PBEsol ΔSCF on r2SCAN+rVV10 geometries gives a surface Hf atom (bonded to 6 O, and to N of the adsorbate; 1.5 Å below the adsorbate-free surface's top heavy atom) beside intact adsorbed SiH(NMe2)3 on hydroxylated monoclinic HfO2(-111), with 2.3 terminal OH and 2.3 bridging OH per nm² (coverage 0.76 per nm²) (remark: its lab check passed, but had no case like this; less sure for a transition metal in a compound) a Hf 4f7/2 CLS relative to the substrate component of 0.17 eV.

HSE06 ΔSCF on r2SCAN+rVV10 geometries gives a Hf atom (in C2H5Cl2HfO2; bonded to 2 O and 2 Cl, and to 2 O of the surface) of the adsorbed product of the step O-HfCl3* + glycol → O-HfCl2(OCH2CH2OH)* + HCl (earlier: HfCl4 binds at O-H and loses Cl as HCl) on (101) surface of α-cristobalite SiO2 with a single-silanol density of 4.9 nm⁻² (at a coverage of 0.61/nm²) (remark: not checked against measurements; the product may have lower forms; less sure for a transition metal in a compound) a Hf 4f7/2 core-level shift with respect to Hf bound to 4 Cl atoms in gaseous HfCl4 of -1.29 eV.